According to MACE-MPA-0 (machine-learned potential), TaVC [P-3m1] has a bulk modulus B of 270 GPa. At the optB88-vdW level, Hf2S2SeTe [P3m1] shows a density of states within about 0.2 eV of the Fermi energy of 0.180 states/eV per atom.